crystal & case & functional & remark & result \\
\hline
NF3 on an a-SiO2 surface with an OH density of 4.1 nm⁻² & associative (non-dissociative) adsorption at 0.69 nm⁻² & rev-vdW-DF2//r2SCAN+rVV10 & the same calculation in r2SCAN+rVV10 missed its lab check; one small patch, and a learned potential made the glass; the surface is metastable, as it has a lower form; at best metastable, as a reacted form is lower in r2SCAN+rVV10 & adsorption energy (negative if bound) -0.26 eV \\
CF2 adsorption on fluorinated bixbyite Y2O3(111), bridging F coverage 3.1 nm⁻² & associative (non-dissociative) adsorption at 0.52 nm⁻² & RPBE-D3//r2SCAN+rVV10 & not checked against measurements; at best metastable, as a reacted form is lower in r2SCAN+rVV10 & adsorption energy (negative if bound) -1.59 eV \\
atomic Cl adsorbed on Ni/Si-terminated NiSi(010) (axes b < a < c) & - & r2SCAN+rVV10//rev-vdW-DF2 & the same calculation in rev-vdW-DF2 missed its lab check & adsorption energy (negative if bound) -3.77 eV; formation energy (against HCl(g) and H2(g)) -1.50 eV \\
SiMe3(NMe2) adsorbed on amorphous Si3N4 with 4.3 NH2 and 4.3 NH per nm² & coverage 0.86 per nm², intact & RPA@PBEsol//r2SCAN+rVV10 & not checked against measurements; one small patch, and a learned potential made the glass; the surface is metastable, as it has a lower form & adsorption energy (negative if bound) -0.48 eV \\
SiMe4 adsorbed on chlorinated monoclinic HfO2(-111), with 2.3 terminal Cl and 6.9 bridging Cl per nm² & coverage 0.76 per nm², intact & r2SCAN+rVV10 & not checked against measurements & adsorption energy (negative if bound) -0.36 eV \\
NEt3 adsorbed on bare β-Mo2N(001) & associative (non-dissociative) adsorption at 0.69 nm⁻² & vdW-DF2 & the same calculation in r2SCAN+rVV10 missed its lab check; the surface is metastable, as it has a lower form & adsorption energy (negative if bound) -0.93 eV \\
O2(ads) on O-precovered Ru(10-15) with an O areal density of 8.9 × 10^14 cm⁻² & in-plane cell area 1.35 nm² & r2SCAN+rVV10//rev-vdW-DF2 & the same calculation in rev-vdW-DF2 missed its lab check on clean surfaces; the layer rearranges into a higher form than its reference, and a lower one may exist; the search may have missed a lower arrangement of the layer & adsorption energy (negative if bound) -1.78 eV \\
adsorption system of Mo(CO)6 on hydroxylated ZrO2(-111) (monoclinic phase), 4.5 bridging OH nm^-2 & associative (non-dissociative) adsorption at 0.75 nm⁻² & r2SCAN+rVV10 & not checked against measurements & adsorption energy (negative if bound) -0.72 eV \\